Simulation summary

Q: What does r2SCAN+rVV10 give for In4Al2N5As (P3m1) (on the lattice of In4Ga2N5As)?
A: The density of states within about 0.4 eV of the Fermi level is 0.151 states/eV per atom.

Q: What does rev-vdW-DF2 give for Mo3VSe7Te (P3m1)?
A: The density of states within about 0.4 eV of the Fermi level is 0.253 states/eV per atom, the spin polarisation near the Fermi level is -13.07 % and the largest spin moment on one atom is 0.826 μB.

Q: What does DFT-r2SCAN give for GaNiPt4 (Cmmm) (magnetic moments reversed on every other (001) plane)?
A: The density of states within about 0.4 eV of the Fermi level is 0.686 states/eV per atom and the largest spin moment on one atom is 0.798 μB.

Task: estimate the DFT-PBEsol result for MoMg3N3 (Cmcm).
Answer: density of states within about 0.4 eV of the Fermi level 0.130 states/eV per atom

Q: What does DFT-PBEsol give for V4Co4Zn3Cu (I4mm)?
A: The density of states within about 0.4 eV of the Fermi level is 0.600 states/eV per atom.

Q: What does LDA+U give for VNbO4 (Cmm2) (spins up-up-down)?
A: The density of states within about 0.4 eV of the Fermi level is 0.448 states/eV per atom, the spin polarisation near the Fermi level is 20.81 %, the largest spin moment on one atom is 1.672 μB and the energy relative to the parallel start is 103.9 meV per V atom.

Q: What does DFT-r2SCAN give for NbVSr2O6 (C2/m) (ferromagnetic)?
A: The density of states within about 0.4 eV of the Fermi level is 0.267 states/eV per atom.

Q: What does DFT-r2SCAN give for GaInPd2ScLa (Cm) (remark: doubtful: the average over energy may be far from the value at the Fermi level itself, and can even change the other way)?
A: The density of states within about 0.4 eV of the Fermi level is 0.649 states/eV per atom.